First-principles data

| crystal | system | functional | remark | result |
|---|---|---|---|---|
| gas-phase ligand-exchange reaction SiCl4 + Al(CH3)3 → SiCl3CH3 + Al(CH3)2Cl | - | CCSD(T)//ωB97X-D3(BJ) | not checked against measurements | reaction enthalpy at 298 K -105.3 kJ/mol |
| SiO2 on the (001) surface of Si0.75Ge0.25 constrained in plane to the silicon lattice | Ge atom (bonded to 3 Si at 2.35 to 2.38 Å and 1 Ge at 2.42 Å; 3.8 Å from the defect's centre; 4.7 Å into the Si0.75Ge0.25 from the interface) at a Si vacancy (charge 0; 4.8 Å into the Si0.75Ge0.25 from the interface) in a stack | r²SCAN ΔSCF on HSE06 geometries | atoms' shifts narrowly missed their lab check; one small model of the interface; the alloy is an ordered stand-in | core-level Ge 2p binding-energy shift (relative to the same atom without the defect) -0.17 eV |
| the reaction Mo((CH3)3CN)2(N(CH3)2)2* → Mo(CH3C(CH2)(CH3)N)((CH3)3CN)(N(CH3)2)2* + H* on Mo(110) precovered with 1.1 (CH3)3CN per nm² | 1.75 nm² cell | RPBE//rev-vdW-DF2 | - | energy of the transition state relative to the gas-phase reactant 1.54 eV; energy of the transition state less that on the clean surface, both relative to the gas 1.02 eV |
| Hf-doped InGaZnO4 (R3m, 25% of In sites substituted, 3.1×10²¹ cm⁻³) | crystal with Ga and Zn in separate layers, periodic array of neutral dopants, at the undoped r2SCAN lattice, no spin-orbit coupling | LAK on r²SCAN geometries | not checked against measurements | shift of the valence band edge on doping (aligned at the host's cores) 0.033 eV; spectral weight kept by the valence band edge 98 %; share of the valence band edge on Hf 0.1 %; shift of the conduction band edge on doping (aligned at the host's cores) 0.118 eV; spectral weight kept by the conduction band edge 97 %; share of the conduction band edge on Hf 2.8 % |
| wurtzite AlN alloyed with Ga and Gd at 12.5% and 12.5% of the cation sites, respectively | stress-free, one quasi-random Al36Ga6Gd6N48 cell | HSE06 | the same calculation in r2SCAN+rVV10 missed its lab check | optical permittivity perpendicular to c 4.69; optical permittivity along c 4.81 |
| clean C54-TiSi2(001) | As atom (bonded to 3 H, and to Ti of the surface) of intact adsorbed AsH3, coverage 0.64 per nm² | PBEsol ΔSCF on r²SCAN+rVV10 geometries | its lab check passed, but had no case like this; the thin slab distorts; the surface is metastable, as it has a lower form; its calibration, in a metal, may not carry over; at best metastable, as a reacted form is lower | core-level As 3d5/2 binding energy (from the Fermi level, calibrated to one measured line) 42.88 eV |
| a-In-Ga-O (cation ratio In:Ga = 1:2) | O atom (neighbours Ga at 1.86 Å (which has 5 O), In at 2.04 Å (5 O), In at 2.14 Å (6 O); H at 2.26 Å; 2.26 Å from the defect) at interstitial H (charge -1; as H on metal; nearest metals Ga at 1.5 Å, Ga at 2.1 Å, In at 2.8 Å, Ga at 2.8 Å and In at 2.9 Å) | r²SCAN | not checked against measurements; a learned potential made the glass; usually not the lowest form at this charge; without the cell's charged background, about 0.2 eV higher per unit of positive charge; with the core hole its sign may differ | initial-state O 1s binding-energy shift (relative to its element's mean in the defect-free film) -0.26 eV; initial-state O 1s binding-energy shift (relative to the same atom without the defect) -0.88 eV |
| single Rh adatom on suspended graphene with a tetravacancy made by removing one C atom and its three neighbours, each of its 6 edge atoms terminated by one H | - | rev-vdW-DF2 on r²SCAN+rVV10 geometries | the same calculation in r2SCAN+rVV10 missed its lab check | energy relative to the free atom (at the transition state for passing through) -2.97 eV; energy relative to an adatom on the pristine sheet (at the transition state for passing through) -1.20 eV |
| CuAu-I GaAlAs2 | interstitial magnesium atom (Mg_i), an ordered alloy | DD-RSH-CAM | a further charge may be stable; a lower state may be missing; the guest may have taken a host atom's site; this method missed its lab check | lowest stable charge 0.00 e |
| β-Si3N4(0001) with 6.0 NH2 and 6.0 NH per nm², after replacing 0.7 NH2 per nm² by Br | 1.50 nm² cell | r²SCAN+rVV10 | from a provisional projection | mean Br-Si ICOHP (added Br bonded to 1 Si) -5.87 eV; mean Br-Si bond order ICOBI (added Br bonded to 1 Si) 0.77 |
| gas-phase reaction Ir(EtCp)(chd) → Ir(chd) + EtCp | chd: 1,3-cyclohexadiene | a collision-limit estimate on r²SCAN-D4//PBE0-D3(BJ) | not checked against measurements | log10 of an upper bound on the high-pressure rate constant in s⁻¹ (200 °C) -32.9; log10 of an upper bound on the high-pressure rate constant in s⁻¹ (300 °C) -23.4; log10 of an upper bound on the high-pressure rate constant in s⁻¹ (400 °C) -16.7 |
| gaseous AlF3(NCMe)⁺ | doublet, cation of: (acetonitrile)trifluoroaluminium | ωB97X-D3(BJ) | - | zero-point energy 1.494 eV |